Computed values

PBEsol predicts that Bi substituting for Sb in LaNiSb (space group P63/mmc) (1 in 8) has a ΔE_sub of 0.8 eV.
PET-OMat-S (machine-learned potential) gives Pb substituting for P in BaAu2P4 (space group Fddd) (1 in 16) a ΔE_sub of 1.2 eV.
HSE06 predicts that Ge substituting for In in InGaAl2N4 (space group P-42c) (1 in 4) has a ΔE_sub of 1.4 eV.
r2SCAN predicts that Ag substituting for Au (Ag_Au) (next to 6 Au and 4 Pt) in Au8Pt4Ca (space group C2/m) (1 in 16) has a ΔE_sub of 0.0 eV.
PBEsol gives Te substituting for I (Te_I) in AcSrO2I (space group I4mm) (1 in 5) a ΔE_sub of 2.4 eV.
MACE-MPA-0 (machine-learned potential) gives Cu substituting for Mn (Cu_Mn) in Ga2Co2Ir2FeMn (space group P-4m2) (1 in 4) a ΔE_sub of 0.8 eV.
r2SCAN+rVV10 gives I substituting for Se (I_Se) (next to 3 Ti) in Sn2TiS2Se4 (space group P-3m1) (1 in 16) (remark: doubtful) a ΔE_sub of -0.2 eV.
r2SCAN+SOC gives Hf substituting for Zr (Hf_Zr) (site 2 of 2) in V2Zr3C5 (space group R-3m) (1 in 12) (remark: doubtful: it includes the strain energy of another functional's geometry) a ΔE_sub of -0.3 eV.
MS0 predicts that Bi substituting for Sn in Cu10Sn3 (space group P63/m) (1 in 6) (remark: doubtful: it includes the strain energy of another functional's geometry) has a ΔE_sub of 1.2 eV.
r2SCAN gives Sb substituting for Bi (Sb_Bi) in BiAuCs2 (space group Cmcm) (1 in 8) a ΔE_sub of -0.3 eV.
r2SCAN+SOC predicts that Ta substituting for Ga (Ta_Ga) in chalcopyrite silver gallium sulfide (1 in 10) has a ΔE_sub of 1.5 eV.
SG4 predicts that Cd substituting for Hf (Cd_Hf) in dihafnium sulfide (Hf2S) (space group P63/mmc) (1 in 16) has a ΔE_sub of 1.4 eV.
PET-OMAD-S (machine-learned potential) gives Hf substituting for Ca (Hf_Ca) in Al9Y2Ca (space group R-3m) (1 in 4) a ΔE_sub of 0.9 eV.
SevenNet-l3i5 (machine-learned potential) predicts that W substituting for Nb (W_Nb) in Al3NbTi2 (space group P-3m1) (1 in 6) has a ΔE_sub of -0.2 eV.
PET-OMat-S (machine-learned potential) gives Si substituting for Ga (Si_Ga) (4-fold site) in Ga4FeSr (space group Pmma) (1 in 16) (remark: doubtful: a label or description may not fit the structure that was computed) a ΔE_sub of -0.2 eV.
PET-MAD-S 1.6 (machine-learned potential) predicts that Si substituting for B (Si_B) (site 6 of 6) in B6As5Sb (space group Pm) (1 in 24) has a ΔE_sub of 0.5 eV.
HSE06 gives Se substituting for Te (Se_Te) (4-fold site) in Cs2Te3 (space group Immm) (1 in 21) (remark: doubtful: the cells may differ in a second way, such as a distortion that only some of them made, so their differences needn't come from the stated change) a ΔE_sub of 0.3 eV.
r2SCAN predicts that Nb substituting for Al in A15 Mo3Al (space group Pm-3n) (1 in 8) has a ΔE_sub of 1.7 eV.
r2SCAN predicts that Pb substituting for Pd (Pb_Pd) (13-fold site) in Sn2Pd6Te (space group P-62m) (1 in 18) (remark: doubtful) has a ΔE_sub of 1.7 eV.
PBEsol predicts that Ta substituting for V in VRh3 (space group Pm-3m) (1 in 8) has a ΔE_sub of -0.8 eV.
r2SCAN gives Cd substituting for Bi (Cd_Bi) (site 2 of 2) in Bi2ScLaO6 (space group R3) (1 in 6) a ΔE_sub of 1.0 eV.
SCAN+rVV10 gives Ga substituting for Sn (Ga_Sn) in Y4CSn2 (space group I4/mmm) (1 in 10) (remark: doubtful: it includes the strain energy of another functional's geometry) a ΔE_sub of 1.1 eV.
HSE06 gives Zn substituting for Tl (Zn_Tl) in TlPdYb (space group P31m) (1 in 9) a ΔE_sub of 0.1 eV.
SCAN predicts that Au substituting for Pt (Au_Pt) (site 1 of 2) in Al16Pt7Ti6 (space group Fm-3m) (1 in 7) (remark: doubtful: it includes the strain energy of another functional's geometry) has a ΔE_sub of 2.0 eV.
HSE06 gives Cd substituting for In (Cd_In) (site 2 of 2) in ordered In0.375Ga0.625Sb (space group P-4m2) (1 in 6) (remark: doubtful: it includes the strain energy of another functional's geometry) a ΔE_sub of 0.7 eV.
r2SCAN+rVV10 predicts that Zn substituting for Ga (Zn_Ga) in GaIr5Mg2B2 (space group P4/mbm) (1 in 4) has a ΔE_sub of 0.7 eV.
r2SCAN+D3(BJ)+SOC gives I substituting for Se (I_Se) (site 2 of 3) in beta-gallium(III) selenide (1 in 30) (remark: doubtful: it includes the strain energy of another functional's geometry) a ΔE_sub of 1.8 eV.
PBEsol gives Sc substituting for Sr (Sc_Sr) (site 1 of 2) in Sr6S5Se (space group C2/m) (1 in 24) (remark: doubtful) a ΔE_sub of 1.3 eV.
r2SCAN+rVV10 gives Co substituting for As in Cu3AsS4 (space group Pmn21) (1 in 4) a ΔE_sub of -0.3 eV.
r2SCAN predicts that P substituting for Se (P_Se) (site 2 of 5) in Zn7Se5Te2 (space group R3m) (1 in 15) has a ΔE_sub of 1.7 eV.
r2SCAN gives Hf substituting for Zr (Hf_Zr) (17-fold site) in Ga3Zr5O (space group P63/mcm) (1 in 20) a ΔE_sub of 0.3 eV.
WC predicts that Sr substituting for Ca (Sr_Ca) in Cu4YCa2Ge4 (space group C2/m) (1 in 6) (remark: doubtful: it includes the strain energy of another functional's geometry) has a ΔE_sub of 0.5 eV.